DFT results

compound, symmetry, case, theory, remark, electron effective mass [electron masses]
C₆Al₂Cl₁₀N₂S₄, "P-1, no. 2", P = 1 GPa, GLLB-SC, doubtful, 2.38
C₆H₃Cl₂NO₂, "P2₁/m, no. 11", P = 2 GPa, HSE06+D3(BJ), doubtful: the result may have an error that comes from the set-up or the analysis, 2.78
K2NiF4-type Ca₂SiO₄, -, P = 16 GPa, PBEsol, -, 0.57
alpha-AgGaO₂, "R-3m, no. 166", -, TASK, -, 0.38
GeS₂, "P3₁21, no. 152", -, r²SCAN, doubtful, 0.57
zircon-type HfSiO₄, -, uniaxial strain ∥ [110]: -1.5%, r²SCAN, doubtful, 1.64
C4Te6, P21/c, -, LDA, -, 0.59
bromoform (CHBr₃), "P6₃, no. 173", -, GLLB-SC, doubtful: the result may have an error that comes from the set-up or the analysis, 3.49
K₄Cu₂AsSb, "Amm2, no. 38", uniaxial strain ∥ [100]: -1%, revTPSS, -, 0.38
BaZrSn2O7, C2, -, mBJ, -, 0.63
Ti3Pd3GeSi2, Imm2, -, LDA, doubtful, 1.17
ZnNbVO₆, "Cm, no. 8", uniaxial strain ∥ [100]: +1%, LDA, doubtful, 2.65
As₂S₂Se, "R-3m, no. 166", lattice parameters set to Sc₂S₂Se values, HSEsol, -, 0.17
CsScS₂, "P6₃/mmc, no. 194", P = 2 GPa, r²SCAN+SOC, -, 0.55
Ge₂H₁₂B₂N₂, "P2₁/c, no. 14", P = 2 GPa, LAK, -, 0.60
C4H8N10O8, P-1, at 6 GPa, HSE06+D3(BJ), doubtful, 3.44